compound; case; functional; remark; kB T² d ln k/dT for the reaction from the adsorbed state at 250 °C [eV]; log k (base 10, k in s⁻¹) for the surface reaction from the adsorbed state at 250 °C; log10 of the backward rate constant (s⁻¹) at 250 °C; log10 of the forward rate per site in s⁻¹ at 250 °C, ignoring the reverse reaction
bare Ru(0001); "reaction Ru(tmm)(CO)3 → Ru(tmm)(CO)2* + CO* (Ru(tmm)(CO)3 = tricarbonyl(trimethylenemethane)ruthenium) at a full inhibitor layer of benzenethiol (bound by PhSH → C6H5* + S* + ½ H2; 1.9 per nm²), less one molecule per cell,, 1.57 nm² cell, gas at 10 Pa"; transition-state theory on optB88-vdW//r²SCAN+rVV10; "not checked against measurements; from a constrained structure, not a true saddle; with estimated vibrations"; 0.21; 11.1; 8.8; 4.2